Calculated properties

Task: estimate the r2SCAN result for a substitutional Si impurity at the O site in Bi2O2Se (bismuth oxyselenide) (I4/mmm) (1 of 10 replaced).
Answer: cell parameter a 4.019 Å, unit-cell parameter c 12.37 Å, average distance from the impurity site to the 4 nearest atoms 2.693 Å and ΔV/V (per-atom volumes) 7.267 %

Q: What does HSE06 give for a substitutional Zn impurity at the Ga site in Ti2MoGa2 intermetallic (P4/mbm) (1 of 12 replaced)?
A: The density of states N(E) averaged over approximately EF ± 0.4 eV is 0.513 states/eV per atom.

Q: What does HSE06 give for the (11-20) surface of indium aluminum nitride In2AlN3 (P-3m1) (4.7 Å thick film)?
A: The theoretical electronic band gap is 0.00 eV.

Task: estimate the r2SCAN result for the (11-20) surface of ZnInF6 (R-3) (13.2 Å film).
Answer: mean nearest-neighbor separation 1.924 Å, slab thickness between the outermost nuclei 13.94 Å and shortest nearest-neighbor distance 1.778 Å